1. CO adsorbed on Rh(111) precovered with 4.0 I per nm², 1.01 nm² cell: RPBE//rev-vdW-DF2 (remark: the same calculation in rev-vdW-DF2 missed its lab check on clean surfaces) adsorption energy ΔE_ads (exothermic negative) -1.31 eV, adsorption energy difference from the bare surface (positive if weaker) 0.28 eV